rVV10 run on Sr2TeI2 [P-3m1], +2% biaxial strain in the (0001) plane, other dimensions held finished: computed smallest direct gap = 3.011 eV
GW (G0W0 from r2SCAN) run on ScZn₃InO₆ [R3m] finished: computed band gap = 3.06 eV
r2SCAN run on Na₂AgAuF₈ [Fmmm] finished: static permittivity = 5.0
PBEsol run on Ba2Tl2O5 [Ima2], +2.4% biaxial strain in the (001) plane, other dimensions held (remark: without LO-TO splitting) finished: top optical phonon = 510 cm⁻¹
HSE12 run on L12 NbRh₃, -1.5% equibiaxial strain in (110) finished: lowest optical phonon at the zone centre (negative if imaginary) = 148.0 cm⁻¹
rMS-RPBEl run on Cs3TeO4F [P-43m] finished: computed smallest direct gap = 3.521 eV
PBEsol run on Ba₄Hf₃TiO₁₂ [Amm2] finished: shear modulus (Hill average) = 99.34 GPa, Young's modulus (Hill average) = 246.1 GPa, Poisson's ratio (Hill average) = 0.238, longitudinal speed of sound in a polycrystal = 6.075 km/s, transverse speed of sound in a polycrystal = 3.560 km/s
PET-OMat-S (machine-learned potential) run on HfFeNiSi₂ [I4̄m2], uniaxial strain ε = -0.8% along [001] (remark: without LO-TO splitting) finished: top optical phonon = 515 cm⁻¹
r2SCAN run on NbRu₃Si₂ [P4/mmm] finished: resistivity times mean free path, ρλ (along c) = 32.22 10⁻¹⁶ Ω m²
HSE06 run on HfNi5 [Cmmm], +3% biaxial strain in the (100) plane finished: computed band gap = 0.00 eV
HSE06 run on K₂GaH₅ [P4/mmm] finished: computed smallest direct gap = 2.501 eV
PBEsol run on K₅H₄F [Immm] finished: static permittivity = 7.6